P63/mcm Sc5Si3(0001) on P63/mmc V2AlC(0001)
functional: r2SCAN+rVV10
work of separation: 4.22 J/m²
shortest distance across: 2.47 Å
contact potential: -0.718 eV

Pnma BaBr2(101) on R-3m RbYS2(10-11)
functional: r2SCAN+rVV10
work of separation: 0.536 J/m²
shortest distance across: 3.00 Å
interface dipole: 1.55 eV

I4/mmm In (001) grown on F-43m YNiSb (110)
functional: r2SCAN+rVV10
remark: this method failed a lab check: work of separation
work of separation: 1.42 J/m²

P21/m HfSe3(001) on Fd-3m Si(110)
functional: r2SCAN+rVV10
work of separation: 1.73 J/m²
shortest distance across: 2.24 Å
interface dipole: -0.00650 eV

P6₃mc GaN (11-20) grown on P-4m2 Si₃Ge (112) [diamond structure (110)]
functional: r2SCAN+rVV10
work of separation: 2.41 J/m²
shortest distance across: 1.78 Å
interface dipole: -0.494 eV

C2/c Ta2O5(111) on P63mc MgTe(10-10)
functional: r2SCAN+rVV10
work of separation: 0.848 J/m²
shortest distance across: 1.98 Å
interface dipole: -0.758 eV

P6₃/mmc ScAl₃C₃ (0001) grown on Fm-3m CaF₂ (111)
functional: r2SCAN+rVV10
work of separation: 0.793 J/m²
shortest distance across: 2.14 Å
interface dipole: 0.594 eV

Fm-3m Pb (100) grown on P6₃/mmc TiSe (10-10)
functional: r2SCAN+rVV10
work of separation: 0.858 J/m²
shortest distance across: 2.93 Å
contact potential: -0.242 eV

Al₃Sc (111) on top of AlF₃ (01−12) (rhombohedral trifluoride type)
functional: r2SCAN+rVV10
remark: this method failed a lab check: a work of adhesion's change between two substrates
work of separation: 0.580 J/m²
work of adhesion (at most twice the metal's surface energy): 0.579 J/m²
contact angle: 128 degrees

Fm-3m AgCl (100) grown on Fm-3m BaO (100)
functional: r2SCAN+rVV10
work of separation: 0.948 J/m²
shortest distance across: 2.39 Å
interface dipole: 3.07 eV

P6₃/mmc Cd (0001) grown on Im-3m Mo (111)
functional: r2SCAN+rVV10
work of separation: 2.60 J/m²
shortest distance across: 2.78 Å
contact potential: -0.0431 eV

P-4m2 AlGaAs₂ (100) [zincblende (110)] grown on Cc Cu₂SnS₃ (010)
functional: r2SCAN+rVV10
work of separation: 1.79 J/m²
shortest distance across: 2.29 Å
interface dipole: -0.447 eV

P4/nmm AcOCl (001) grown on F-43m InP (100)
functional: r2SCAN+rVV10
work of separation: 0.563 J/m²
shortest distance across: 2.88 Å
interface dipole: -0.0558 eV

C2/m CoGe (100) grown on P4₂/mnm FeF₂ (101)
functional: r2SCAN+rVV10
remark: this method failed a lab check: work of separation
work of separation: 1.53 J/m²

F-43m BeTe(110) on R3m BaTiO3(11-20)
functional: r2SCAN+rVV10
work of separation: 1.45 J/m²
shortest distance across: 1.56 Å
interface dipole: 2.03 eV

AgMg (110) on top of La₂O₃ (0001) (A-type sesquioxide type)
functional: r2SCAN+rVV10
remark: this method failed a lab check: a work of adhesion's change between two substrates
work of separation: 1.02 J/m²
work of adhesion (at most twice the metal's surface energy): 1.02 J/m²
contact angle: 93.4 degrees

P6₃/mmc MoTe₂ (0001) grown on Fm-3m K₂Pt (111)
functional: r2SCAN+rVV10
work of separation: 0.293 J/m²
shortest distance across: 3.42 Å
interface dipole: 1.43 eV

P42/mnm TaO2(101) on P63/mmc Mg(0001), fit 2
functional: r2SCAN+rVV10
work of separation: 1.03 J/m²
shortest distance across: 2.05 Å
contact potential: 0.405 eV

Fm-3m Al (100) grown on Pnma CaH₂ (011), coincidence cell 3
functional: r2SCAN+rVV10
remark: this method failed a lab check: work of separation
work of separation: 0.844 J/m²

Fm-3m PbSe (100) grown on Ibam Ba₂ZnSb₂ (010)
functional: r2SCAN+rVV10
work of separation: 0.646 J/m²
shortest distance across: 3.14 Å
interface dipole: 1.12 eV

P63/mmc PdTe(10-10) on P63/mmc LaSeF(10-12)
functional: r2SCAN+rVV10
remark: this method failed a lab check: work of separation
work of separation: 0.643 J/m²

R-3 CaSnO₃ (0001) grown on Fm-3m Xe (111)
functional: r2SCAN+rVV10
work of separation: 0.212 J/m²
shortest distance across: 3.41 Å
interface dipole: 0.104 eV

Fm-3m ScAs (100) grown on Fm-3m Cu (100), coincidence cell 2
functional: r2SCAN+rVV10
work of separation: 1.93 J/m²
shortest distance across: 2.35 Å
contact potential: -0.284 eV

I4/mcm CuAl₂ (101) grown on P2₁/c ZrO₂ (111)
functional: r2SCAN+rVV10
remark: this method failed a lab check: work of separation
work of separation: 1.36 J/m²

Fm-3m NaI (100) grown on P-4m2 HgCdTe₂ (001) [zincblende (100)]
functional: r2SCAN+rVV10
work of separation: 0.339 J/m²
shortest distance across: 3.24 Å
interface dipole: -0.302 eV

P-6m2 NbN(10-10) on Fd-3m ZnCr2O4(110), fit 3
functional: r2SCAN+rVV10
remark: this method failed a lab check: work of separation
work of separation: 1.20 J/m²

Pnma GdGaO₃ (001) grown on P2₁/c LaTaO₄ (001)
functional: r2SCAN+rVV10
work of separation: 1.79 J/m²
shortest distance across: 2.09 Å
interface dipole: 0.00498 eV

F-43m ZnS (110) grown on I-42d MgGeAs₂ (100)
functional: r2SCAN+rVV10
work of separation: 0.533 J/m²
shortest distance across: 2.27 Å
interface dipole: 0.135 eV

P4mm PbTiO3(100) on C2/m Al2O3(100)
functional: r2SCAN+rVV10
work of separation: 2.03 J/m²
shortest distance across: 1.94 Å
interface dipole: -0.647 eV

Fm-3m Pd (111) grown on R-3m SrZrN₂ (10-14)
functional: r2SCAN+rVV10
remark: this method failed a lab check: work of separation
work of separation: 1.95 J/m²

Fm-3m NbC (100) grown on Pm-3m TiIr₃ (100)
functional: r2SCAN+rVV10
work of separation: 3.96 J/m²
shortest distance across: 2.03 Å
contact potential: -1.35 eV

P-3m1 Ho₂O₂Se (0001) grown on P6₃/mmc MoSe₂ (0001)
functional: r2SCAN+rVV10
work of separation: 0.379 J/m²
shortest distance across: 3.07 Å
interface dipole: 0.0615 eV